DFT results

At the PET-OMAD-S (machine-learned potential) level, the (110) face of Y2Ni3 (Cmce, #64) (8.8 Å film) shows a surface energy σ of 1.49 J/m^2.
According to SOGGA, the (110) face of Ti3Fe4Ga (P4/mmm, #123) (6.2 Å film) (remark: doubtful: it includes the strain energy of another functional's geometry) has a surface energy σ of 2.76 J/m^2.
According to LDA, the (001) face of silver nickel oxide (C2/c, #15) (5.0 Å film) (remark: doubtful: it includes the strain energy of another functional's geometry) has a surface energy σ of 0.98 J/m^2.
According to PBEsol, the (100) face of SrPdZnSn2 (P4/nmm, #129) (4.5 Å film) has a surface energy σ of 0.83 J/m^2.
At the PET-MAD-S 1.6 (machine-learned potential) level, the (010) surface of SrHN (Pnma) (3.9 Å film) shows a surface energy σ of 0.66 J/m^2.
At the SevenNet-l3i5 (machine-learned potential) level, the (10-10) surface of La3CrAl3Ge2 (P-62m) (18.6 Å film) shows a surface energy σ of 0.76 J/m^2.
At the r2SCAN level, the (11-20) face of ZrNbW2N4 (P-6m2, #187) (7.3 Å film) shows a surface energy σ of 2.10 J/m^2.
According to LDA, the (110) surface of Sr2MgAu (P4/mmm) (13.4 Å film) (remark: doubtful: it includes the strain energy of another functional's geometry) has a surface energy σ of 0.61 J/m^2.
According to LDA, the (100) face of Mg2YAu (Cmcm, #63) (10.9 Å film) (remark: doubtful: it includes the strain energy of another functional's geometry) has a surface energy σ of 1.22 J/m^2.
According to r2SCAN, the (001) face of perovskite YRuO3 (7.7 Å film) has a surface energy σ of 1.62 J/m^2.
At the r2SCAN level, the (110) face of NbRhAu (I4mm, #107) (4.7 Å film) shows a surface energy σ of 1.58 J/m^2.
At the PBEsol level, the (10-10) face of TiMnGaC (P63mc, #186) (12.8 Å film) shows a surface energy σ of 2.72 J/m^2.